{"compound": "CoSi2", "space_group": "Fm-3m", "system": "free-standing 1.23 nm thick (111) film, 12 atomic layers, both faces Si-terminated and cut 0.77 Å above the next Co layer, 300 K, current along [10-1]", "method": "PBEsol on rescaled r2SCAN geometries", "remark": "not checked against measurements", "Sharvin conductance per unit width [G₀/nm]": 13.5, "ballistic conductance per unit area [×10¹⁵ S/m²]": 0.855, "(G_bal/A)/(G_bal/A)_bulk": 1.06, "σ/σ_bulk (same constant τ)": 0.824}
{"compound": "cubic AlCo", "space_group": "Pm-3m, no. 221", "system": "unsupported (110) film with a thickness of 2.99 nm, made, 15 monolayers, 300 K, transport along [001]", "method": "r2SCAN on rescaled PBEsol geometries", "remark": "not checked against measurements", "G_ball/W (ΔEF = -0.2 eV) [G₀/nm]": 18.4, "G_ball/W (ΔEF = -0.1 eV) [G₀/nm]": 19.0, "G_ball/W (ΔEF = +0.1 eV) [G₀/nm]": 19.7, "G_ball/W (ΔEF = +0.2 eV) [G₀/nm]": 24.8}
{"compound": "cubic TiN", "space_group": "Fm-3m, no. 225", "system": "unsupported (100) film with a thickness of 4.02 nm, made, 19 monolayers, 300 K, transport along [011]", "method": "r²SCAN", "remark": "not checked against measurements", "G_ball/W (ΔEF = -0.2 eV) [G₀/nm]": 58.8, "G_ball/W (ΔEF = -0.1 eV) [G₀/nm]": 61.0, "G_ball/W (ΔEF = +0.1 eV) [G₀/nm]": 64.4, "G_ball/W (ΔEF = +0.2 eV) [G₀/nm]": 67.5}
{"compound": "cubic AlRu", "space_group": "Pm-3m, no. 221", "system": "unsupported (110) film with a thickness of 1.9 nm, made, 9 monolayers, 300 K, transport along [1-10]", "method": "r²SCAN", "remark": "not checked against measurements; magnetic here, unlike the bulk, perhaps spuriously; functionals differ widely on its moments", "G_ball/W (ΔEF = -0.2 eV) [G₀/nm]": 24.8, "G_ball/W (ΔEF = -0.1 eV) [G₀/nm]": 23.8, "G_ball/W (ΔEF = +0.1 eV) [G₀/nm]": 20.9, "G_ball/W (ΔEF = +0.2 eV) [G₀/nm]": 17.7}
{"compound": "Ir", "space_group": "Fm-3m", "system": "free-standing 1.16 nm thick (100) film, 6 atomic layers, with 6.7 H atoms/nm² adsorbed in an ordered layer on the top face, 300 K, current along [011]", "method": "RPBE on rescaled r2SCAN geometries", "remark": "not checked against measurements", "Sharvin conductance per unit width [G₀/nm]": 20.4, "ballistic conductance per unit area [×10¹⁵ S/m²]": 1.36, "(G_bal/A)/(G_bal/A)_bulk": 0.682, "σ/σ_bulk (same constant τ)": 0.496, "fraction of the adsorbate-free film's ballistic conductance along the same lattice direction": 0.809}
{"compound": "cubic Ag", "space_group": "Fm-3m, no. 225", "system": "unsupported (110) film with a thickness of 1.16 nm, made, 8 monolayers, 300 K, transport along [1-10]", "method": "PBEsol + non-self-consistent spin-orbit coupling on rescaled r2SCAN geometries", "remark": "not checked against measurements", "Sharvin conductance per unit width [G₀/nm]": 14.5, "ballistic conductance per unit area [×10¹⁵ S/m²]": 0.981, "(G_bal/A)/(G_bal/A)_bulk": 1.06, "σ/σ_bulk (same constant τ)": 0.980}
{"compound": "tetragonal NbAs", "space_group": "I41md, no. 109", "system": "unsupported (112) film with a thickness of 0.68 nm, made, thickness: 6 atomic layers, surfaces: nonequivalent, top termination: Nb, temperature: 300 K, current direction: [11-1]", "method": "PBEsol on rescaled r2SCAN geometries", "remark": "not checked against measurements; functionals differ widely on its moments", "G_ball/W (ΔEF = -0.2 eV) [G₀/nm]": 1.85, "G_ball/W (ΔEF = -0.1 eV) [G₀/nm]": 2.62, "G_ball/W (ΔEF = +0.1 eV) [G₀/nm]": 3.47, "G_ball/W (ΔEF = +0.2 eV) [G₀/nm]": 2.32}
{"compound": "cubic Mo", "space_group": "Im-3m, no. 229", "system": "unsupported (100) film with a thickness of 0.63 nm, made, 4 atomic planes, ordered array of 10.1 F adatoms per nm² on the upper surface, at 300 K, current flow in the [001] direction", "method": "RPBE on rescaled r2SCAN geometries", "remark": "not checked against measurements", "Sharvin conductance per unit width [G₀/nm]": 6.97, "ballistic conductance per unit area [×10¹⁵ S/m²]": 0.851, "(G_bal/A)/(G_bal/A)_bulk": 0.682, "σ/σ_bulk (same constant τ)": 0.437}
{"compound": "cubic AlPt", "space_group": "P213, no. 198", "system": "unsupported (110) film with a thickness of 0.34 nm, made, 6 atomic layers, Al termination top and bottom, bulk-truncated d12 = 0.65 Å to the mixed Al/Pt layer, 300 K, I ∥ [001]", "method": "PBEsol + non-self-consistent spin-orbit coupling on rescaled r2SCAN geometries", "remark": "not checked against measurements", "Sharvin conductance per unit width [G₀/nm]": 4.45, "ballistic conductance per unit area [×10¹⁵ S/m²]": 1.00, "(G_bal/A)/(G_bal/A)_bulk": 5.07, "σ/σ_bulk (same constant τ)": 6.37}
{"compound": "tetragonal Al2Cu", "space_group": "I4/mcm, no. 140", "system": "unsupported (100) film with a thickness of 1.7 nm, made, 17 atomic planes, both surfaces truncated at the Al plane 1.09 Å above the next Al plane, current in the [010] direction at 300 K", "method": "RPBE on rescaled r2SCAN geometries", "remark": "not checked against measurements", "Sharvin conductance per unit width [G₀/nm]": 18.0, "ballistic conductance per unit area [×10¹⁵ S/m²]": 0.806, "(G_bal/A)/(G_bal/A)_bulk": 0.855, "σ/σ_bulk (same constant τ)": 0.747}
{"compound": "cubic ScAl3", "space_group": "Pm-3m, no. 221", "system": "unsupported (100) film with a thickness of 0.61 nm, made, 3 atomic layers, Al-terminated on both sides, ordered Cl adlayer of 6 atoms/nm² on the top surface, T = 300 K, transport along [011]", "method": "PBEsol on rescaled r2SCAN geometries", "remark": "not checked against measurements", "Sharvin conductance per unit width [G₀/nm]": 4.64, "ballistic conductance per unit area [×10¹⁵ S/m²]": 0.589, "(G_bal/A)/(G_bal/A)_bulk": 1.02, "σ/σ_bulk (same constant τ)": 0.876, "fraction of the adsorbate-free film's ballistic conductance along the same lattice direction": 0.833}
{"compound": "tetragonal WSi2", "space_group": "I4/mmm, no. 139", "system": "unsupported (110) film with a thickness of 1.82 nm, made, 8 monolayers, 300 K, transport along [1-10]", "method": "PBEsol on rescaled r2SCAN geometries", "remark": "not checked against measurements", "Sharvin conductance per unit width [G₀/nm]": 9.49, "ballistic conductance per unit area [×10¹⁵ S/m²]": 0.405, "(G_bal/A)/(G_bal/A)_bulk": 2.95, "σ/σ_bulk (same constant τ)": 1.53}
{"compound": "cubic Al", "space_group": "Fm-3m, no. 225", "system": "unsupported (111) film with a thickness of 0.92 nm, made, 4 monolayers, 300 K, transport along [1-21]", "method": "r²SCAN", "remark": "not checked against measurements", "G_ball/W (ΔEF = -0.2 eV) [G₀/nm]": 16.3, "G_ball/W (ΔEF = -0.1 eV) [G₀/nm]": 16.3, "G_ball/W (ΔEF = +0.1 eV) [G₀/nm]": 16.6, "G_ball/W (ΔEF = +0.2 eV) [G₀/nm]": 16.9}
{"compound": "cubic Au", "space_group": "Fm-3m, no. 225", "system": "unsupported (111) film with a thickness of 0.48 nm, made, 2 monolayers, 300 K, transport along [10-1]", "method": "r²SCAN", "remark": "not checked against measurements", "Sharvin conductance per unit width [G₀/nm]": 6.07, "ballistic conductance per unit area [×10¹⁵ S/m²]": 0.987, "(G_bal/A)/(G_bal/A)_bulk": 1.09, "σ/σ_bulk (same constant τ)": 1.06}
{"compound": "MoP", "space_group": "P-6m2", "system": "free-standing 1.12 nm thick (10-10) film, 8 atomic layers, unlike faces with the top one P-terminated, with 9.7 H atoms/nm² adsorbed in an ordered layer on the top face, 300 K, current along [1-210]", "method": "RPBE on rescaled r2SCAN geometries", "remark": "not checked against measurements", "Sharvin conductance per unit width [G₀/nm]": 7.26, "ballistic conductance per unit area [×10¹⁵ S/m²]": 0.498, "(G_bal/A)/(G_bal/A)_bulk": 0.825, "σ/σ_bulk (same constant τ)": 0.580, "fraction of the adsorbate-free film's ballistic conductance along the same lattice direction": 0.890}
{"compound": "cubic Pt", "space_group": "Fm-3m, no. 225", "system": "unsupported (111) film with a thickness of 1.36 nm, made, 6 monolayers, 300 K, transport along [1-21]", "method": "GGA-PBEsol", "remark": "not checked against measurements", "G_ball/W (ΔEF = -0.2 eV) [G₀/nm]": 33.5, "G_ball/W (ΔEF = -0.1 eV) [G₀/nm]": 33.4, "G_ball/W (ΔEF = +0.1 eV) [G₀/nm]": 27.0, "G_ball/W (ΔEF = +0.2 eV) [G₀/nm]": 23.1}
{"compound": "cubic Rh", "space_group": "Fm-3m, no. 225", "system": "unsupported (111) film with a thickness of 1.76 nm, made, 8 monolayers, 300 K, transport along [1-21]", "method": "RPBE on rescaled r2SCAN geometries", "remark": "not checked against measurements; the relaxation wasn't fully converged; functionals differ widely on its moments", "G_ball/W (ΔEF = -0.2 eV) [G₀/nm]": 44.1, "G_ball/W (ΔEF = -0.1 eV) [G₀/nm]": 40.9, "G_ball/W (ΔEF = +0.1 eV) [G₀/nm]": 40.5, "G_ball/W (ΔEF = +0.2 eV) [G₀/nm]": 39.9}
{"compound": "hexagonal Ru", "space_group": "P63/mmc, no. 194", "system": "unsupported (10-10) film with a thickness of 2.35 nm, made, 20 atomic layers, both surfaces Ru-terminated and cleaved 0.78 Å above the next layer, T = 300 K, transport along [0001]", "method": "r²SCAN", "remark": "not checked against measurements; magnetic here, unlike the bulk, perhaps spuriously; functionals differ widely on its moments", "Sharvin conductance per unit width [G₀/nm]": 33.1, "ballistic conductance per unit area [×10¹⁵ S/m²]": 1.09, "(G_bal/A)/(G_bal/A)_bulk": 0.652, "σ/σ_bulk (same constant τ)": 0.432, "ballistic conductance fraction max(G↑, G↓)/(G↑ + G↓) [%]": 50}
{"compound": "hexagonal Os", "space_group": "P63/mmc, no. 194", "system": "unsupported (0001) film with a thickness of 0.43 nm, made, 2 monolayers, 300 K, transport along [11-20]", "method": "PBEsol + non-self-consistent spin-orbit coupling on rescaled r2SCAN geometries", "remark": "not checked against measurements", "Sharvin conductance per unit width [G₀/nm]": 8.60, "ballistic conductance per unit area [×10¹⁵ S/m²]": 1.55, "(G_bal/A)/(G_bal/A)_bulk": 1.37, "σ/σ_bulk (same constant τ)": 1.07}
{"compound": "cubic NiSi2", "space_group": "Fm-3m, no. 225", "system": "unsupported (110) film with a thickness of 3.05 nm, made, 16 monolayers, 300 K, transport along [001]", "method": "PBEsol on rescaled r2SCAN geometries", "remark": "not checked against measurements", "G_ball/W (ΔEF = -0.2 eV) [G₀/nm]": 17.8, "G_ball/W (ΔEF = -0.1 eV) [G₀/nm]": 18.5, "G_ball/W (ΔEF = +0.1 eV) [G₀/nm]": 21.1, "G_ball/W (ΔEF = +0.2 eV) [G₀/nm]": 23.4}
{"compound": "orthorhombic TiSi2", "space_group": "Fddd, no. 70", "system": "unsupported (001) film with a thickness of 1.07 nm, made, axes chosen so that a < b < c, 5-atomic-layer slab, ordered oxygen overlayer on the upper surface, coverage 5.1 atoms nm⁻², 300 K, current in the [1-10] direction", "method": "PBEsol on rescaled r2SCAN geometries", "remark": "not checked against measurements", "G_ball/W (ΔEF = -0.2 eV) [G₀/nm]": 5.29, "G_ball/W (ΔEF = -0.1 eV) [G₀/nm]": 5.62, "G_ball/W (ΔEF = +0.1 eV) [G₀/nm]": 5.28, "G_ball/W (ΔEF = +0.2 eV) [G₀/nm]": 5.97}
{"compound": "RhAl", "space_group": "Pm-3m", "system": "free-standing 0.63 nm thick (110) film, 3 atomic layers, 300 K, current along [001]", "method": "RPBE on rescaled r2SCAN geometries", "remark": "not checked against measurements", "G_ball/W (ΔEF = -0.2 eV) [G₀/nm]": 5.83, "G_ball/W (ΔEF = -0.1 eV) [G₀/nm]": 6.14, "G_ball/W (ΔEF = +0.1 eV) [G₀/nm]": 6.95, "G_ball/W (ΔEF = +0.2 eV) [G₀/nm]": 7.00}
{"compound": "Cu", "space_group": "Fm-3m", "system": "free-standing 0.72 nm thick (100) film, 4 atomic layers, with 7.8 Cl atoms/nm² adsorbed in an ordered layer on the top face, 300 K, current along [001]", "method": "PBEsol on rescaled r2SCAN geometries", "remark": "not checked against measurements", "G_ball/W (ΔEF = -0.2 eV) [G₀/nm]": 6.87, "G_ball/W (ΔEF = -0.1 eV) [G₀/nm]": 7.14, "G_ball/W (ΔEF = +0.1 eV) [G₀/nm]": 5.88, "G_ball/W (ΔEF = +0.2 eV) [G₀/nm]": 5.32}
{"compound": "cubic Co", "space_group": "Fm-3m, no. 225", "system": "unsupported (111) film with a thickness of 0.8 nm, made, 4 monolayers, 300 K, transport along [10-1]", "method": "RPBE on rescaled PBEsol geometries", "remark": "not checked against measurements; a lower magnetic state may have been missed", "G_ball/W (ΔEF = -0.2 eV) [G₀/nm]": 13.5, "G_ball/W (ΔEF = -0.1 eV) [G₀/nm]": 12.5, "G_ball/W (ΔEF = +0.1 eV) [G₀/nm]": 13.1, "G_ball/W (ΔEF = +0.2 eV) [G₀/nm]": 14.3}
{"compound": "cubic ZrN", "space_group": "Fm-3m, no. 225", "system": "unsupported (111) film with a thickness of 0.66 nm, made, conduction along [1-21] at 300 K, 5 layers of atoms, each face ending in zirconium", "method": "r²SCAN", "remark": "not checked against measurements; magnetic here, unlike the bulk, perhaps spuriously", "G_ball/W (ΔEF = -0.2 eV) [G₀/nm]": 4.60, "G_ball/W (ΔEF = -0.1 eV) [G₀/nm]": 5.67, "G_ball/W (ΔEF = +0.1 eV) [G₀/nm]": 3.52, "G_ball/W (ΔEF = +0.2 eV) [G₀/nm]": 3.75}
{"compound": "cubic CoSi", "space_group": "P213, no. 198", "system": "unsupported (100) film with a thickness of 0.66 nm, made, 12 at. layers, each face Co/Si-term. and cut 0.87 Å above next Co/Si layer, ordered N(ads) on top face, 5.2 at./nm², T = 300 K, I ∥ lower-conductance in-plane <100>", "method": "RPBE on rescaled r2SCAN geometries", "remark": "not checked against measurements; functionals differ widely on its moments; very sensitive to the Fermi level", "Sharvin conductance per unit width [G₀/nm]": 1.79, "ballistic conductance per unit area [×10¹⁵ S/m²]": 0.208, "(G_bal/A)/(G_bal/A)_bulk": 2.76, "σ/σ_bulk (same constant τ)": 1.86, "ratio of majority-spin to total ballistic conductance [%]": 43, "fraction of the adsorbate-free film's ballistic conductance along the same lattice direction": 0.809}
{"compound": "hexagonal WC", "space_group": "P-6m2, no. 187", "system": "unsupported (11-20) film with a thickness of 1.75 nm, made, 12 monolayers, 300 K, transport along [0001]", "method": "RPBE on rescaled r2SCAN geometries", "remark": "not checked against measurements; functionals differ widely on its moments; another spin state competes", "Sharvin conductance per unit width [G₀/nm]": 7.91, "ballistic conductance per unit area [×10¹⁵ S/m²]": 0.348, "(G_bal/A)/(G_bal/A)_bulk": 1.52, "σ/σ_bulk (same constant τ)": 1.04}
{"compound": "tetragonal MoSi2", "space_group": "I4/mmm, no. 139", "system": "unsupported (110) film with a thickness of 1.13 nm, made, 5 atomic planes, ordered array of 5.6 N adatoms per nm² on the upper surface, at 300 K, current flow in the [1-1-1] direction", "method": "r²SCAN", "remark": "not checked against measurements", "Sharvin conductance per unit width [G₀/nm]": 3.96, "ballistic conductance per unit area [×10¹⁵ S/m²]": 0.271, "(G_bal/A)/(G_bal/A)_bulk": 2.01, "σ/σ_bulk (same constant τ)": 0.994, "fraction of the adsorbate-free film's ballistic conductance along the same lattice direction": 0.863}
{"compound": "hexagonal TaN", "space_group": "P-6m2, no. 187", "system": "unsupported (10-10) film with a thickness of 0.51 nm, made, thickness: 4 atomic layers, surfaces: nonequivalent, top termination: Ta, temperature: 300 K, current direction: [1-210]", "method": "RPBE on rescaled r2SCAN geometries", "remark": "not checked against measurements; a lower magnetic state may have been missed", "G_ball/W (ΔEF = -0.2 eV) [G₀/nm]": 6.41, "G_ball/W (ΔEF = -0.1 eV) [G₀/nm]": 6.11, "G_ball/W (ΔEF = +0.1 eV) [G₀/nm]": 5.18, "G_ball/W (ΔEF = +0.2 eV) [G₀/nm]": 5.54}
{"compound": "orthorhombic NiSi", "space_group": "Pnma, no. 62", "system": "unsupported (010) film with a thickness of 1.84 nm, made, 11 monolayers, 300 K, transport along [001]", "method": "r²SCAN", "remark": "not checked against measurements", "G_ball/W (ΔEF = -0.2 eV) [G₀/nm]": 10.1, "G_ball/W (ΔEF = -0.1 eV) [G₀/nm]": 10.2, "G_ball/W (ΔEF = +0.1 eV) [G₀/nm]": 9.81, "G_ball/W (ΔEF = +0.2 eV) [G₀/nm]": 9.98}